First-principles data

1. BaSrLa2N2O2 in R3m, 2 + 2 superlattice: r²SCAN V/N 19.0 Å3/atom
2. scandium rhodium nickel boride ScRh2NiB in P4/mmm: MS2 calculated E_gap 0.00 eV
3. L12 TaRh3: AM05 mean density of states in a window of roughly ±0.4 eV centred on E_F 0.611 states/eV per atom
4. TiNbPd4Al2 in P-3m1, 2 + 2 superlattice: r²SCAN density ρ 8.072 g/cc, avg. NN distance r_NN 2.594 angstrom, a-axis length 4.226 angstrom, c lattice constant 16.50 angstrom, mean interatomic distance between niobium and its 8 nearest neighbouring atoms 2.787 angstrom, mean interatomic distance between titanium and its 8 nearest neighbouring atoms 2.784 angstrom
5. cobalt platinum palladium silicide Co2PtPdSi2 in P-4m2: PBEsol+SOC mean density of states in a window of roughly ±0.4 eV centred on E_F 0.651 states/eV per atom
6. intermetallic AgIn in Pnma: HSE V/N 21.2 Å3/atom
7. cobalt nickel germanide CoNi3Ge2 in P4mm: DFT-LDA (remark: doubtful: it includes the strain energy of another functional's geometry) E_form -0.22 eV per atom
8. ZrTiGe2O8 in I-4m2, 1 + 1 superlattice: GGA-PBEsol E_form -2.47 eV per atom
9. ZnHgAs2P2 in C2, 1 + 1 superlattice: vdW-DF3-opt2 mean density of states in a window of roughly ±0.4 eV centred on E_F 0.100 states/eV per atom
10. ZnHg2SSe2 in Cmc21: r²SCAN V/N 25.9 Å3/atom
11. nickel germanide NiGe2 in Fm-3m: HSE E_form -0.15 eV per atom
12. KCuC2 in P4/mmm: RPA@r2SCAN E_form 0.18 eV per atom
13. Hf2Sc4CuAu in Pmmm, 1 + 1 superlattice: BEEF-vdW mean density of states in a window of roughly ±0.4 eV centred on E_F 1.161 states/eV per atom
14. intermetallic Mn3Co in Pmmn: DFT-LDA mean density of states in a window of roughly ±0.4 eV centred on E_F 1.164 states/eV per atom
15. YNi2SiGe in P4/nmm, 1 + 1 superlattice: r²SCAN E_form -0.80 eV per atom
16. YScTa2Ir4Sb4 in P21, 2 + 2 superlattice: vdW-DF-C09 (remark: doubtful: it includes the strain energy of another functional's geometry) E_form -0.65 eV per atom